DFT results

- Al1 In1 O2 (space group #166): r2SCAN+rVV10 V/N 12 Å³/atom
- Th2Co2In (space group P4/mbm): r2SCAN+rVV10 V/N 20 Å³/atom